Computed values

When Au in solid solution in OsAl (Pm-3m, cubic) (rich limits set by the pure elements or spontaneous vacancies, ignoring other compounds) is calculated with PBEsol on r2SCAN geometries (remark: the same calculation in r2SCAN missed its lab check; this route is in doubt), the activation energy for Os-vacancy-mediated diffusion at equilibrium under Os-rich conditions, referenced to the most stable site is 4.38 eV, the equilibrium activation energy for diffusion by the Al vacancy mechanism, relative to its most stable site (Os-rich limit) is 8.44 eV, the equilibrium activation energy for diffusion by the Os vacancy mechanism, relative to its most stable site (Al-rich limit) is 3.67 eV and the activation energy for Al-vacancy-mediated diffusion at equilibrium under Al-rich conditions, referenced to the most stable site is 10.56 eV.